ωB97M-V//r2SCAN+rVV10 predicts that the etch step (*N)2(*NH)Si(NH2) + H2O(g) → (*N)(*NH)Si(NH2)(OH) + *NH (H2O breaking the Si-N back bond (to *N)) on β-Si3N4(0001) with 6.0 NH2 and 6.0 NH per nm² (1.50 nm² cell) (remark: not checked against measurements) has a reactant adsorption energy before reaction (negative means binding) of -0.44 eV, an energy of reaction, separated reactants to product of 0.96 eV and an energy of reaction at the most stable site found, referenced to the separated reactants of 0.05 eV. r2SCAN predicts that an added In atom in hydrogenated amorphous silicon carbide with 42% H (SiC:H) (Fermi level in the centre of the gap) (remark: not checked against measurements; the glass is a bond-switching model; no lower charge was tried) has a charge state with the lowest formation energy of 0.00 e. a collision-limit estimate on r2SCAN-D4//PBE0-D3(BJ) predicts that the gas-phase reaction Li(guan) → Li + guan (guan: N,N'-diisopropyl-2-dimethylamidoguanidinato) (remark: not checked against measurements) has a log10 of the upper limit to the high-pressure-limit rate constant (s⁻¹) at 200 °C of -20.4, a log10 of the upper limit to the high-pressure-limit rate constant (s⁻¹) at 300 °C of -13.9 and a log10 of the upper limit to the high-pressure-limit rate constant (s⁻¹) at 400 °C of -9.3. r2SCAN predicts that an O atom (bonded to 1 In and 2 Ga; to 1 In, 2 Ga and 1 Zn without the defect; 2.40 Å from the defect) at an O vacancy holding two H (charge +2; as one H on metal and a hydroxyl; the missing O was bonded to 2 In and 2 Zn; nearest metals In at 2.0 Å, In at 2.2 Å, Zn at 2.2 Å, Zn at 2.3 Å and Ga at 3.4 Å) in amorphous InGaZnO4 of low density (5.24 g/cm³) (remark: not checked against measurements; a learned potential made the glass; without the cell's charged background, about 0.2 eV higher per unit of positive charge; with the core hole its sign may differ) has an initial-state contribution to the O 1s binding energy shift from the average over O atoms in the defect-free film of 0.35 eV and an initial-state oxygen 1s core-electron binding energy minus that of the same atom without the defect of 0.05 eV.